Calculated properties

- free-standing (001) slab of polar orthorhombic (Pca21) HfO2 with 6 cation layers, polar axis c, 1×2 cell, with 2 × (OH⁻ added on the positive face and H⁺ added on the negative face), doped with 1 Y for Hf and 1 interstitial H per 52 Å² cell, dopants in the outermost cation layer at the polarization's positive face: one-shot HSE06 on r2SCAN+rVV10 orbitals and geometries (remark: not checked against measurements) solution energy (taking up bixbyite Y2O3 and H2O and giving off monoclinic HfO2) -1.125 eV per Y